First-principles data

α-cristobalite SiO2(101) with 4.9 single silanols per nm², band of the bend of OH bonded to Hf and O (mixed with the torsion of OH bonded to Si; bend of OH bonded to Hf and Si; the lower in wavenumber of 2 such; 2 modes per cell) at the reacting site after the step O-HfCl3* + H2O2 → O-HfCl2(OOH)* + HCl (earlier: HfCl4 binds at O-H and loses Cl as HCl), 1.6 nm² cell by r2SCAN+rVV10 (remark: such values missed their lab check in r2SCAN+rVV10; the product may have lower forms; less sure, as it couples to atoms that were held) => harmonic wavenumber of the lowest mode in the band 617 1/cm, position of the band's highest-lying mode in the harmonic approximation 631 1/cm
N_O defect near the interface between amorphous Al2O3 and the amorphous In3GaZn2O8 beneath it, 0.1 Å into the a-In3GaZn2O8 from interface 1 by r2SCAN (remark: one site in one model; shallow levels aren't counted; includes a wider rearrangement of the stack; a more oxidized form may be more stable; its depth differs with its charge) => thermodynamically stable charge state with E_F at the valence band maximum of amorphous In3GaZn2O8 5 e, thermodynamically stable charge state for E_F at the a-In3GaZn2O8 CBM -1 e
amorphous In-Zn oxide (In:Zn = 1:5), Zn atom (with a share of the trapped electrons; neighbours O at 1.92, 1.95 and 2.29 Å; nearest metal Zn at 2.43 Å; 2.55 Å from the defect) at interstitial H (charge -1; as a hydroxyl; nearest metals Zn at 2.4 Å, Zn at 2.4 Å, Zn at 2.5 Å, Zn at 2.6 Å and Zn at 2.6 Å) by LAK on r2SCAN geometries (remark: such values missed their lab check; a learned potential made the glass; it may ionize in a larger cell; metals trap two of the electrons, and in HSE06 such forms are almost never as stable as charge +1; includes a lasting rearrangement of the glass) => zinc-67 quadrupolar coupling C_Q 34.4 MHz, asymmetry η_Q of the quadrupole coupling tensor 0.51
Si0.5Ge0.5(100) with OH-terminated Si and H-terminated Ge on every dimer, on alternate sides of the row, reaction O-H* + ZnEt2 → O-ZnEt* + C2H6 (first ligand exchange), lateral cell area of 1.22 nm² by RPBE//r2SCAN+rVV10 (remark: r2SCAN+rVV10 missed its lab check on barriers; one random arrangement of the alloy) => E_a from the adsorbed state 0.75 eV, transition state energy with respect to the isolated reactants 1.08 eV, barrier for the back reaction of the adsorbed products 1.91 eV, overall barrier height, largest energy difference between any state and a later, higher one, counting desorption 1.08 eV
HfZrO4 (Pc, No. 7), defect pair of a Zr vacancy and an O vacancy, O site, CN = 2 Hf + 2 Zr, ⟨d⟩ = 2.19 Å, M = 0 μB (q = +2) and 1 μB (q = +1), metastable geometry for q = +1 by r2SCAN (remark: a lower electronic state was found; one vibration describes it poorly; such values missed their lab check) => Huang-Rhys parameter for charge state +2, from the relaxed geometry of charge state +1 21, effective harmonic phonon energy of the q = +2 potential energy curve in the +2/+1 configuration coordinate diagram 71 meV, effective harmonic phonon energy of the q = +1 potential energy curve in the +2/+1 configuration coordinate diagram 30 meV
the gas-phase dissociative ionization e⁻ + CoF(iPr-amd) → CoF⁺ + iPr-amd + 2 e⁻, iPr-amd: N,N'-diisopropylacetamidinato by r2SCAN-D4//ωB97X-D3(BJ) (remark: not checked against measurements) => thermochemical threshold at 0 K 12.80 eV
monoclinic HfO2 (P2_1/c, No. 14), Cu on the Hf site, spin-1/2 defect with net charge -2, Cu in an off-center position by r2SCAN => Cu–O distance (7th nearest O among the neighbors of Cu and of its original site) 2.92 Å, longitudinal spring constant between copper and its 7th nearest oxygen atom among the neighbors of its relaxed and initial positions -0.7 eV/Å²
the aqueous cleavage of the Y-O bond of YCl2(H2O)-OY(OH)2(H2O) (a cluster model of Y2O3) by OH⁻, 3 further explicit waters, etchant at 1 mol/L, hydrolysis by ωB97M-V/SMD//B3LYP-D4 (remark: this method missed its lab check; includes the metal's uptake of water; the metal may hold too few waters; forms with a further bridge, which can be much lower, were left out) => G_rel of the reactant complex (RC) at 25 °C, with the infinitely separated reactants set to zero -117.5 kJ mol⁻¹, relative Gibbs free energy of the Y–O cleavage TS at 25 °C (separated reactants = 0) -69.4 kJ mol⁻¹, relative Gibbs energy of the post-reaction complex (25 °C, separated reactants as zero) -92.5 kJ mol⁻¹
Ti(CH3)2(ads) → Ti(CH3)(ads) + CH3(ads) on mixed-terminated (Si/Ti) Ti5Si3(0001) by optB88-vdW//rev-vdW-DF2 (remark: this method puts whole depositions too far uphill; the program warned about an electronic state) => reaction energy for separately adsorbed reactants and products -0.53 eV
rs-Zn0.67Mg0.33O with 8.33% In and 4.17% charge-compensating vacancies on the cation sites, σ = 0, single SQS configuration, Zn26Mg16In4O48 by r2SCAN (remark: not checked against measurements) => lattice parameter a 4.280 Å
a 6-atom Sn cluster on monolayer WS2, lowest form found, unreacted with the surface by PBEsol (remark: the same calculation in r2SCAN+rVV10 missed its lab check; the program warned about an electronic state) => mean adsorption energy per atom relative to free atoms (positive = exothermic) 2.95 eV
ferroelectric LiTaO3 (R3c), interstitial Pt, with the pure elements as reservoirs by HSE06 (remark: a lower state may be missing; the guest may have taken a host atom's site; a hybrid suits this metal reservoir poorly; not checked against measurements) => formation energy for E_F in the middle of the band gap 2.50 eV, ground-state defect charge for E_F − E_V = E_g/2 4 e, formation energy in the +5 charge state with the Fermi level at the valence band maximum -8.85 eV, formation energy in the +4 charge state with the Fermi level at the valence band maximum -8.35 eV, formation energy in the +2 charge state with the Fermi level at the valence band maximum -1.99 eV
amorphous In-Ga-Zn oxide (In:Ga:Zn = 5:1:3), O atom (neighbours Ga at 1.92 Å (which has 4 O), Zn at 2.04 Å (4 O), Zn at 2.16 Å (5 O), In at 2.25 Å (5 O); 2.76 Å from the defect) at an O vacancy holding one H (charge +1; as H on metal; the missing O was bonded to 2 In and 2 Zn; nearest metals Zn at 1.8 Å, In at 2.2 Å, In at 2.2 Å, Zn at 2.9 Å and Zn at 3.5 Å) by LAK on r2SCAN geometries (remark: such values missed their lab check; a learned potential made the glass) => ¹⁷O quadrupole coupling constant (C_Q) 2.52 MHz, asymmetry η_Q of the quadrupole coupling tensor 0.49
amorphous ternary oxide containing indium and zinc in a mole ratio of 1 to 1, O atom (neighbours Zn at 1.85 Å (which has 3 O), Zn at 2.01 Å (4 O), Zn at 2.07 Å (4 O), In at 2.09 Å (5 O); 3.67 Å from the defect) at an O vacancy (charge +2; the missing O was bonded to 1 In and 2 Zn; nearest metals Zn at 2.0 Å, In at 2.1 Å, Zn at 2.4 Å, Zn at 3.4 Å and Zn at 3.4 Å) by r2SCAN with a full core hole (remark: such values missed their lab check; a learned potential made the glass; includes a lasting rearrangement of the glass) => chemical shift of the O K absorption edge onset vs. the same atom with the defect absent -0.31 eV, E_centroid(with defect) − E_centroid(without defect) for the same atom's O K-edge absorption 0.07 eV
NH2/H-terminated AlN(10-10) (one NH2 per surface Al, one H per surface N), reaction N-AlH2(NEtMe2)* + NH3 → N-AlH(NH2)(NEtMe2)* + H2 (co-reactant's ligand exchange; following N-H* + AlH3(NEtMe2) → N-AlH2(NEtMe2)* + H2; the grafted Al is bonded to one N and two NH2 of the surface), lateral cell size 0.93 nm² by r2SCAN+rVV10 (remark: this method missed its lab check on barriers; a ligand had already left the adsorbed group, unlike in the equation; the reference surface relaxed to a lower form; the starting fragment isn't quite the equation's) => activation energy E_a measured from the adsorbed state 0.67 eV, E_TS relative to the separated reactants 0.25 eV, transition-state energy relative to the adsorbed products 1.04 eV, largest energy rise from any state to any later state along the reaction coordinate, including product desorption 0.67 eV
reaction SiH3Cl* → SiH2Cl* + H* on Si-terminated tetragonal MoSi2(112) precovered with 2.4 (CH3)3CN per nm², lateral cell area: 1.65 nm² by r2SCAN+rVV10//rev-vdW-DF2 (remark: the same calculation in rev-vdW-DF2 missed its lab check on clean surfaces' barriers; the clean surface's cell may differ in width; it binds differently on the clean surface) => E_TS(covered) − E_TS(clean), both relative to the gas phase 0.21 eV
amorphous ternary oxide containing indium and gallium in a mole ratio of 2 to 1, In atom (bonded to 6 O at 2.07 to 2.36 Å), pristine, quenched model 7 by HSE06 on r2SCAN geometries (remark: such values missed their lab check, which had only other elements; a learned potential made the glass) => indium-115 quadrupolar coupling C_Q 318 MHz
NbB2 (P6/mmm), Cl migration by the interstitial mechanism by RPBE on rescaled r2SCAN geometries (remark: not checked against measurements; the real crystal is probably full of vacancies, unlike this ideal one; the small cell strains the interstitial, raising its energy; the small cell strains the saddle, raising its energy) => migration barrier for 3D diffusion without ZPE correction 0.77 eV, 3D diffusion barrier with r2SCAN zero-point correction 0.75 eV
In-Ga-Zn oxide (amorphous, 1:1:4 metal atomic ratio), O atom (bonded to 1 In, 1 Ga and 2 Zn; 3.43 Å from the defect) at an O vacancy (charge +2; the missing O was bonded to 4 Zn; nearest metals Zn at 1.9 Å, Zn at 2.0 Å, Zn at 2.2 Å, Zn at 2.5 Å and Zn at 3.4 Å) by r2SCAN (remark: not checked against measurements; a learned potential made the glass; includes a lasting rearrangement of the glass; without the cell's charged background, about 0.2 eV higher per unit of positive charge; with the core hole its sign may differ) => initial-state O 1s core-level binding energy shift relative to the O average in the defect-free film 0.28 eV, O 1s binding energy shift without final-state effects, relative to the same atom in the absence of the defect 0.01 eV
Cl_i point defect near the interface of a-HfO2 on a-InGaZn4O7, 3.2 Å into the amorphous InGaZn4O7 from interface 2, bonded to 3 Hf + 1 In + 1 Zn at charge +3, bonded to 2 Zn at charge -1 by TASK (remark: one site in one model; a metastable level in HSE06; the glass itself may hold the carrier; not converged with the cell's size; the same calculation in HSE06 missed its lab check) => Fermi level above the amorphous InGaZn4O7 VBM at which charge states +1 and 0 have equal formation energy 0.47 eV
amorphous ternary oxide containing indium and gallium in a mole ratio of 1 to 2, nearest metal to an H on metal at an O vacancy holding one H (charge +1) by LAK on r2SCAN geometries (remark: such values missed their lab check; a learned potential made the glass; some sites aren't minima in HSE06; some sites include a lasting rearrangement of the glass) => ⁷¹Ga nuclear quadrupole coupling constant C_Q (mean absolute value, 21 sites with Ga in that position) 22.6 MHz, min abs(C_Q) of ⁷¹Ga for 21 sites with Ga as that atom 6.2 MHz, maximum absolute ⁷¹Ga quadrupolar coupling constant C_Q among 21 sites where that atom is Ga 45.9 MHz, 1σ spread in the absolute ⁷¹Ga quadrupole coupling constant C_Q across 21 sites where the atom is Ga 10.3 MHz, average magnitude of ⁷¹Ga C_Q in GaO_3H_1 environments (13 sites) 22.4 MHz, average magnitude of ⁷¹Ga C_Q in GaO_4H_1 environments (8 sites) 22.8 MHz
Al on Hf's site near the interface of monoclinic HfO2(001) on amorphous SiO2, site 0.6 Å inside monoclinic HfO2, counted from interface 2, coordinated to 7 O by TASK (remark: one site in one model; involves a charge at which the stack's own anions bond to each other; the same calculation in HSE06 missed its lab check) => disproportionation energy U_eff for 2 D^q → D^(q+1) + D^(q−1), q = 0 0.31 eV
4H-SiC (P6_3mc, No. 186), defect pair of H in an interstitial position and Sc on the Si site, 4H polytype, charge 0, on the Si site with 4 C at 1.88 to 1.89 Å, atom: C with 1 H at 1.08 Å, 3 Si at 1.90 to 1.91 Å and 1 Sc at 2.16 Å, 1.1 Å from the defect by r2SCAN ΔSCF (remark: such values missed their lab check) => C 1s initial-state CLS vs. the equivalent site in defect-free bulk 0.50 eV, final-state term of the C 1s CLS (referenced to the equivalent site in the defect-free bulk) 0.09 eV
antipolar o-phase of ZrO2 with space group P 2_1/b 2_1/c 2_1/a (Pbca), lattice-matched to the polar phase's (101) plane under +1% biaxial strain, in its own preferred orientation by energy by HSE06 on r2SCAN+rVV10 geometries (remark: not checked against measurements) => HOMO energy relative to the polar Pca2_1 film, anion-aligned -0.12 eV, anion-aligned conduction band edge, with the polar Pca21 film's conduction band edge as zero -0.22 eV